Computed values

crystal  case  theory  remark  ETS − EIS, with the reactants adsorbed separately as the initial state [eV]
surface reaction CHCHCHCHCCHCH* + O* ⟶ CHCHCCHCHCHC* + OH* on the Rh(100) slab  -  rev-vdW-DF2  this method missed its lab check  0.85
step H2* + O* → OH* + H* on Ru(10-15) with a preadsorbed O coverage of 8.9 nm⁻²  in-plane cell area 1.35 nm²  optB88-vdW//rev-vdW-DF2  the same calculation in rev-vdW-DF2 missed its lab check on clean surfaces' barriers; the layer rearranges into a higher form than its reference, and a lower one may exist; the search may have missed a lower arrangement of the layer  0.54
surface reaction NH3* + Cl* → NH2* + HCl* on an Al/Cu-terminated θ-CuAl2(101) slab  -  rev-vdW-DF2  this method missed its lab check  1.42